DFT results

1. AgZn2GaSe4 (I-42m): r²SCAN+rVV10 magnetic moment 0.00 μB/atom
2. Be2Sn2As3P(20-1) surface (C2): r²SCAN surface energy 0.91 J/m2
3. K3P (potassium phosphide) (P6_3/mmc): HSE06+D3 formation energy -0.34 eV/atom
4. Cu7Zn9 (Pm-3m), wavelength: 633, thickness: 10: r²SCAN redness a* 17, yellowness b* 32, chroma C* 36, share of sunlight that a flat surface absorbs 17 %, transmittance of daylight through a film 10 nm thick 69 %, width of the hyperbolic range of photon energy 0.00 eV
5. In3AlSb4 (I-42m): strained cells' stresses (r²SCAN+rVV10) longitudinal modulus, as AMSET was given it 82 GPa
6. TiGeO3 (R-3): HSE06+D3 highest vibration at Γ, without the longitudinal shift, in HSE06 726 cm⁻¹, share of the strongest infrared line in the strength of all, in HSE06 26 %, strength of the strongest infrared line in HSE06 2003 km/mol per formula unit, strength per volume of all the infrared lines in HSE06 112.80 km/mol per Å³
7. Cs2Zn3F8 (C2/m): HSE theoretical least direct gap 6.73 eV
8. wurtzite lithium bromide(21-30) surface: r²SCAN surface energy 0.21 J/m2
9. Sc5Si3 (P6_3/mcm): anisotropic Eliashberg theory in r²SCAN superconducting temperature by anisotropic Eliashberg theory in r2SCAN, with any correction for spin-orbit coupling 0.0 K
10. Cu3VSe2S2 (Cmm2): r²SCAN volume 20.5 Å³/atom
11. Na2SnS2 (Pbcn): r²SCAN+rVV10 shear modulus 10 GPa, Young's modulus 26 GPa
12. LuMn6Sn4Ge2 (P6/mmm): r²SCAN volume 17.6 Å³/atom